With r²SCAN, we obtain for Sr3Pd7Si2 (R-3m, No. 166) a spectral extent of optical hyperbolicity of 0.00 eV and a mean imaginary part of the interband dielectric function from 800 to 2500 nm of 33.